Simulation summary

Formula  Symmetry  Case  Functional  Remark  Result
B3Al5As3Sb5  R3m, No. 160  -  PET-OMat-S (machine-learned potential)  without LO-TO splitting  top zone-centre optical mode 610 cm⁻¹
Ba3SrAu2O  C2/m, No. 12  -0.5% axial strain in the [010] direction  r²SCAN  -  volume 32.0 A^3/atom
Fe2Pt2PdMn2Ni  C2/m, No. 12  -  LDA  -  mean density of states in a window of roughly ±0.2 eV centred on EF 1.222 states/eV per atom; spin polarisation near the Fermi level -50.30 %; maximum local spin moment 3.335 μB
SiS2  P-3m1  on the lattice of SiSe2  rev-vdW-DF2  -  median optical excitation energy 5.626 eV
Ba2FePbS6  P4/mmm, No. 123  -  LDA  -  mean density of states in a window of roughly ±0.2 eV centred on EF 0.733 states/eV per atom; spin polarisation near the Fermi level -21.07 %; maximum local spin moment 2.428 μB
Mn2B  I4/mcm  -1.5% biaxial strain in the (001) plane  GGA-PBEsol  -  mean density of states in a window of roughly ±0.2 eV centred on EF 0.860 states/eV per atom; energy difference ΔE with respect to the unstrained lattice 7.452 meV per atom; mean in-plane stress σ∥ (positive = tensile) -9.269 GPa
SrFe2O4  Imma, No. 74  -  HSE  -  formation energy per atom -1.86 eV/atom
UPdSb2  P4/nmm  -  SevenNet-l3i5 (machine-learned potential)  -  volume 23.0 A^3/atom